Simulation summary

## a free-standing (210) film of 3 cation layers cut from antipolar orthorhombic (Pbca) ZrO2, indexed on a 10.1 × 5.3 × 5.1 Å cell, bare
r2SCAN+rVV10 results
remark: not checked against measurements; it may have no barrier to the lower form; only metastable
surface stress along the cell's 5.08 Å edge (positive if tensile): -1.55 N/m
surface stress perpendicular to the cell's 5.08 Å edge (positive if tensile): 2.87 N/m
magnitude of the shear surface stress along the cell's 5.08 Å edge: 0.08 N/m

## intermediate complex on the reactant side of the transition state for the gas-phase insertion MoCl₄ + SiF₂ → Mo(SiClF₂)Cl₃, triplet
ωB97X-D3(BJ) results
Mo-Cl distance (bond that the reaction breaks): 2.30 Å
Mo-Cl Mayer bond order (bond that the reaction breaks): 0.87
Mo-Si distance (bond that the reaction forms): 3.39 Å
Mo-Si Mayer bond order (bond that the reaction forms): 0.05
Si-Cl distance (bond that the reaction forms): 2.66 Å
Si-Cl Mayer bond order (bond that the reaction forms): 0.32

## CoSi₂ [Fm3̄m], isolated 1.23 nm thick (111) slab, 12 atomic layers, both faces Si-terminated and cut 0.77 Å above the next Co layer, with 8.2 O atoms/nm² adsorbed in an ordered layer on the top face, 300 K, current along [10-1], by projection on atomic spheres
r²SCAN results
share of the ballistic conductance (layer 12 from the top, Si): 4.2 %

## CaF2 [Fm-3m], Zn on Ca's site
r2SCAN with HSE06 band edges results
remark: the host's gap may be too narrow; the carriers probably lie mostly on the host's atoms
transition level above valence band (0/-2): 7.68 eV
transition level below conduction band (0/-2): 1.76 eV

## AlHBr(a) → AlBr(a) + H(a) on the Mo(110) facet
rev-vdW-DF2 results
Al-H distance in the transition state (breaking bond): 2.19 Å
magnitude of the transition state's imaginary frequency (rigid slab): 460 cm-1
net Bader charge on the adsorbate in the transition state: 0.00 e
zero-point correction to the forward barrier: -0.04 eV

## oxygen vacancy in TiN(001)/a-Ta₂O₅/TiN(001) stack with 5.2 extra O atoms per nm², 8.6 Å from the electrode's outer plane at interface 1, in the amorphous Ta2O5, at a site bonded to 3 Ta, 8.6×10¹³ per cm²
r²SCAN results
remark: one site in one model; includes a wider rearrangement of the stack; a lone defect's would differ; not checked against measurements
formation energy at the electrode's Fermi level (against O2 molecules): 4.17 eV
scavenging energy to move this site's O into the electrode (negative if favourable) (on an inner site of the electrode's N, which is pushed towards the interface or into it): 4.34 eV
scavenging energy to move this site's O into the electrode (negative if favourable) (in a vacancy of N that the electrode already has): -0.55 eV
energy to move this site's O to the nearer interface (negative if favourable): 2.68 eV

## the gas-phase dissociation IrHF2 → IrF2 + H
r2SCAN-D4//ωB97X-D3(BJ) results
remark: not checked against measurements
bond dissociation energy at 0 K: 3.16 eV

## TiO₂:Al (rutile, 2 Al_Ti + 1 V_O in 8 f.u.), lowest arrangement found, (101) film at -2% biaxial strain, space group P1
DD-PBE0 on r2SCAN+rVV10 geometries results
remark: not checked against measurements
calculated band gap: 3.81 eV

## amorphous In-Ga-Zn oxide (In:Ga:Zn = 4:1:1), O atom (bonded to 2 In and 2 Ga; 3.55 Å from the defect) at interstitial H (charge -1; as a hydroxyl; nearest metals Zn at 2.3 Å, In at 2.5 Å, In at 2.6 Å, In at 2.6 Å and In at 2.8 Å)
r²SCAN results
remark: not checked against measurements; a learned potential made the glass; it may ionize in a larger cell; metals trap two of the electrons, and in HSE06 such forms are almost never as stable as charge +1; without the cell's charged background, about 0.2 eV higher per unit of positive charge; with the core hole its sign may differ
initial-state O 1s binding-energy shift (relative to its element's mean in the defect-free film): -0.10 eV
initial-state O 1s binding-energy shift (relative to the same atom without the defect): -0.06 eV

## amorphous In-Ga oxide (In:Ga = 1:1), H atom (of a hydroxyl; nearest O at 0.980 and 1.89 Å; its O has In at 2.26 Å (which has 6 O), In at 2.28 Å (5 O), In at 2.33 Å (6 O)) at interstitial H (charge +1; as a hydroxyl; nearest metals In at 2.7 Å, In at 2.7 Å, Ga at 2.8 Å, In at 2.8 Å and In at 2.9 Å)
HSE06 on r2SCAN geometries results
remark: such values missed their lab check, which had only other elements; a learned potential made the glass; includes a lasting rearrangement of the glass
quadrupole coupling C_Q of ²H: 0.252 MHz
field-gradient asymmetry η: 0.04

## β-ZrF4(100), ligand transfer F* + BCl3 → Cl* + BFCl2, which hands Cl to a top Zr atom (originally bonded to 6 F; already with 2 Cl in place of as many F), 1.54 nm² cell
transition-state theory on HSE06-D3(BJ)//r2SCAN+rVV10 results
remark: r2SCAN+rVV10 missed its lab check on barriers
log10 of the rate of crossing the barrier in s⁻¹ (from the gas at 1 Torr, per free site, 150 °C): -4.7
log10 of the rate of crossing the barrier in s⁻¹ (from the gas at 1 Torr, per free site, 250 °C): -3.5
log10 of the rate of crossing the barrier in s⁻¹ (from the gas at 1 Torr, per free site, 350 °C): -2.8
log10 of the rate constant of crossing the barrier in s⁻¹ (from the adsorbed state, 150 °C): 1.1
log10 of the rate constant of crossing the barrier in s⁻¹ (from the adsorbed state, 250 °C): 3.2
log10 of the rate constant of crossing the barrier in s⁻¹ (from the adsorbed state, 350 °C): 4.6

## Ta,N-codoped t-ZrO₂ (P42/nmc) with 12.5% Ta on the cation sublattice and 6.25% N on the anion sublattice, stress-free, one quasi-random Zr28Ta4O60N4 cell
r2SCAN+rVV10 results
effective coordination number of N: 2.6
mean bond length of N: 2.040 Å

## Ca₅Si₃ [I4/mcm], r2SCAN structure
HSE06 + Boltzmann transport with a constant mean free path results
remark: the same calculation in r2SCAN missed its lab check; the structure isn't fully relaxed; its Fermi surface is small, so slight doping could change this greatly; the mean Hall coefficient's sign depends on the scattering that is assumed
ordinary weak-field Hall coefficient at 295 K (negative if electron-like) (field along a): 45.5 ×10⁻¹⁰ m³/C
ordinary weak-field Hall coefficient at 295 K (negative if electron-like) (field along c): -114 ×10⁻¹⁰ m³/C
ordinary weak-field Hall coefficient at 295 K (negative if electron-like) (averaged over directions): -7.55 ×10⁻¹⁰ m³/C

## HfZrO4 [P21], As on Hf's site, an ordered alloy, with the pure elements as reservoirs
r2SCAN with HSE06 band edges results
remark: not checked against measurements
formation energy with Fermi level in mid gap: 8.43 eV
most stable charge with Fermi level in mid gap: -1 e

## RuI adsorbed on Ru(0001)
RPBE//rev-vdW-DF2 results
remark: the same calculation in rev-vdW-DF2 missed its lab check; a pose with a barely broken bond is lower; some starts fell apart, so it may be short-lived
formation energy (against Ru(s), HI(g) and H2(g)): -0.23 eV

## T-phase (P42/nmc) HfO₂ (110) film with 6 layers of metal ions and vacuum on both sides, indexed on a 3.6 × 3.6 × 5.2 Å cell, with 1 H2O taken up on each face per 26 Å² cell
one-shot HSE06 on r2SCAN+rVV10 orbitals and geometries results
remark: not checked against measurements; it may have no barrier to the lower form; sensitive to the arrangement of H; only metastable; the k-mesh can miss a band edge
electron affinity (from the bulk band edge, face with the higher vacuum level): 1.70 eV
electron affinity (from the bulk band edge, face with the lower vacuum level): 1.67 eV

## an isolated pair of neutral Ne and Nb atoms, lowest electronic state found, head-on collision, by centre-of-mass energy
scalar-relativistic CCSD(T) results
remark: not checked against measurements
distance of closest approach (at 1 eV): 1.960 Å
distance of closest approach (at 3 eV): 1.729 Å
distance of closest approach (at 10 eV): 1.459 Å
distance of closest approach (at 30 eV): 1.198 Å
distance of closest approach (at 100 eV): 0.903 Å
distance of closest approach (at 300 eV): 0.679 Å

## amorphous In-Ga-Zn-O (In:Ga:Zn = 5:1:6), O atom (bonded to 1 In and 2 Zn; to 2 In and 2 Zn without the defect; 3.49 Å from the defect) at an O vacancy holding one H (charge -1; as H on metal; the missing O was bonded to 1 In, 1 Ga and 1 Zn; nearest metals In at 1.7 Å, In at 2.0 Å, In at 2.3 Å, Zn at 2.3 Å and Zn at 3.7 Å)
HSE06 on r2SCAN geometries results
remark: such values missed their lab check; a learned potential made the glass; the structure isn't a minimum in HSE06; metals trap two of the electrons, and in HSE06 such forms are almost never as stable as charge +1
quadrupole coupling C_Q of ¹⁷O: 2.91 MHz

## amorphous In-Ga-Zn-O (In:Ga:Zn = 3:1:2), O atom (of a hydroxyl; neighbours Zn at 2.00 Å (which has 4 O), In at 2.10 Å (5 O), Zn at 2.47 Å (4 O); H at 0.978 Å; 0.98 Å from the defect) at interstitial H (charge -1; as a hydroxyl; nearest metals In at 2.4 Å, In at 2.5 Å, Ga at 2.6 Å, Zn at 2.7 Å and Zn at 2.8 Å)
HSE06 on r2SCAN geometries results
remark: such values missed their lab check; a learned potential made the glass; metals trap two of the electrons, and in HSE06 such forms are almost never as stable as charge +1
quadrupole coupling C_Q of ¹⁷O: -5.28 MHz
field-gradient asymmetry η: 0.89

## α-cristobalite SiO₂(101) with 4.9 Q³ silanols/nm², C atom (in C6H18HfN3; bonded to 3 H and C; one of 2 alike) of the adsorbed product of the step O-Hf(NEtMe)3* + NH3 → O-Hf(NH2)(NEtMe)2* + HNEtMe (earlier: Hf(NEtMe)4 binds at O-H and loses NEtMe as HNEtMe), coverage 0.61 per nm²
r2SCAN+rVV10 results
remark: the product may have lower forms
bond length C-H: 1.09 Å
bond length C-C: 1.53 Å
height above the adsorbate-free surface's top heavy atom: 1.7 Å

## otherwise H-terminated Si(001)-2×1, band of the antisymmetric Si-H stretch of SiH3 bonded to Si (4 modes per cell) at the reacting site after the step Si2H6(g) → SiH3* + SiH3* (at the two atoms of one dimer (bare Si and bare Si)), 2.4 nm² cell
r2SCAN+rVV10 results
remark: the product may have lower forms
harmonic wavenumber of the band's lowest mode: 2207 cm-1
harmonic wavenumber of the band's highest mode: 2213 cm-1

## cubic BN, interstitial O (Oᵢ), neutral, 1e20 defects/cm³
r2SCAN + T-matrix and Boltzmann transport results
remark: this method missed its lab check
reduction of the lattice thermal conductivity at 300 K: 49 %
added thermal resistivity at 300 K: 1.2 m K/kW

## wurtzite GaN with 16.7% Mg and 8.33% Nb on the cation sublattice, stress-free, one quasi-random Ga36Mg8Nb4N48 cell, lowest unconstrained path found for polarization reversal in 48 formula units
GGA-PBEsol results
remark: not checked against measurements
switching barrier: 94.5 meV per formula unit

## non-polar orthorhombic (Pbcn) Hf0.5Zr0.5O2 with S on 3.12% of the anion sites, stress-free, one quasi-random Hf16Zr16O62S2 cell
r2SCAN+rVV10 results
effective coordination number of Hf: 5.6
mean bond length of Hf: 2.084 Å
effective coordination number of Zr: 5.7
mean bond length of Zr: 2.102 Å
effective coordination number of O: 2.9
mean bond length of O: 2.091 Å

## OH-terminated α-Al₂O₃(0001) with 15.3 bridging OH nm⁻², band of the antisymmetric Mo-O stretch of O bonded to two Al and Mo (mixed with the bend of OH bonded to two Al; skeletal bend at Al bonded to six O; one mode per cell) at the reacting site after the step O-H* + O-MoF5* → (O)2MoF4* + HF (earlier: MoF6 binds at O-H and loses F as HF), 1.4 nm² cell
r2SCAN+rVV10 results
remark: not checked against measurements; the product may have lower forms; less sure, as it couples to atoms that were held
infrared intensity (per cell, field normal to the surface): 21 km/mol

## disordered RuO₂ on Ru(0001) with an OH density of 3.8 nm⁻² (ruthenium native-oxide model), MoCl5 adsorbed on a full inhibitor layer of (dimethylamino)trimethylsilane (bound by SiMe3(NMe2) + H* → SiC3H9* + C2H7N; 2.5 per nm²), 1.57 nm² cell, gas at 10 Pa
transition-state theory on optB88-vdW//r2SCAN+rVV10 results
remark: not checked against measurements; its electronic state is in doubt; one patch of a glass that a learned potential made; with estimated vibrations
log10 of the equilibrium fractional coverage by the intact molecule, ignoring reactions (400 °C): -7.7

## polar orthorhombic (Pca2_1) Hf₀.₅Zr₀.₅O₂, Al on 12.5% of cation sites, Si on 6.25% of cation sites, compensating O vacancies on 3.12% of O sites, stress-free, one quasi-random Hf13Zr13Al4Si2O62 cell
DFT-LDA results
mean static permittivity (at fixed strain): 24.5
static permittivity along the long axis a (at fixed strain): 20.2
static permittivity along b (at fixed strain): 26.1
static permittivity along the polar axis c (at fixed strain): 27.2

## the reaction Al(Me-amd)(C2H5)2* → Al(C2H5)2* + Me-amd* on Al/Ir-terminated IrAl(110), Me-amd: N,N'-dimethylacetamidinate
RPBE//rev-vdW-DF2 results
activation barrier from the adsorbed reactant: 0.14 eV
energy of the transition state relative to the gas-phase reactant: 0.13 eV

## inward diffusion of H at the ferromagnetic Co(0001) surface, 2.1 H atoms/nm², from its most stable site up to 2.15 Å deep to that 2.15 to 4.3 Å deep
RPBE on rescaled rev-vdW-DF2 geometries results
overall barrier (without zero-point energy): 0.49 eV

## Ni/θ-TaN(0001) (single adatom, clean Ta-terminated surface)
transition-state theory on rev-vdW-DF2 results
remark: the same calculation in r2SCAN+rVV10 missed its lab check on barriers
rate per path of hopping in the easiest direction (25 °C): 3.1e+06 s⁻¹
rate per path of hopping in the easiest direction (100 °C): 4.9e+07 s⁻¹
rate per path of hopping in the easiest direction (250 °C): 1.2e+09 s⁻¹
rate per path of hopping in the easiest direction (400 °C): 6.6e+09 s⁻¹

## an O vacancy near the interface of Si4O5N2 on Si(001), 4.7 Å into the amorphous Si4O5N2 from interface 1, total charge +1, reaction: among the atoms of Si-H-Si, a step that breaks Si-H and forms N-H
r²SCAN results
remark: one path at one site in one model; a more direct path may be much lower; not checked against measurements
forward barrier: 2.87 eV

## amorphous In-Ga-Zn-O (In:Ga:Zn = 3:2:1), 11 O atoms (those within 4 Å of the defect) at an O vacancy (charge 0; the missing O was bonded to 2 In and 1 Ga; nearest metals In at 1.7 Å, In at 1.8 Å, Ga at 2.4 Å, In at 3.0 Å and Ga at 3.4 Å)
r²SCAN results
remark: not checked against measurements; a learned potential made the glass
mean initial-state O 1s binding-energy shift (relative to the same atoms without the defect): 0.02 eV